Computed values

Task: estimate the HSE06 on r2SCAN geometries result for an O atom (bonded to 2 In and 1 Ga; 2.66 Å from the defect) at an O vacancy holding one H (charge -1; as H on metal; the missing O was bonded to 1 In and 2 Ga; nearest metals Ga at 1.6 Å, In at 1.6 Å, Ga at 2.2 Å, In at 3.1 Å and Ga at 3.6 Å) in a-InGaZnO$_{4}$ cooled at a rate of 3 × 10¹² K/s (remark: such values missed their lab check; a learned potential made the glass; metals trap two of the electrons, and in HSE06 such forms are almost never as stable as charge +1).
Answer: ¹⁷O C_Q 4.12 MHz